Computed values

crystal  case  method  remark  mean barrier for the wall to move one step, held flat [mJ/m²]
tetragonal PbTi₀.₆₆₇Zr₀.₃₃₃O₃ with a 180° domain wall parallel to (100)  single random configuration of 180 sites  LDA on r²SCAN+rVV10 geometries  not checked against measurements; the walls aren't all flat; the path didn't fully converge; may not be converged with the cell's length  57
tetragonal PbTi₀.₅₀₀Hf₀.₅₀₀O₃ with a 180° domain wall parallel to (100)  single random configuration of 180 sites  HSE06 on r²SCAN+rVV10 geometries  not checked against measurements; may not be converged with the cell's length  20
180° DW on (10-10) in wurtzite-type Al₀.₄₁₇In₀.₅₈₃N  zigzag inversion domain wall IDB*, one random distribution of the alloying elements, 216 sites in the model  r²SCAN+rVV10  not checked against measurements; the path didn't fully converge  512
tetragonal PbTi₀.₅₈₃Zr₀.₄₁₇O₃ with a 180° domain wall parallel to (100)  single random configuration of 180 sites  HSE06 on r²SCAN+rVV10 geometries  not checked against measurements; the path didn't fully converge; may not be converged with the cell's length  60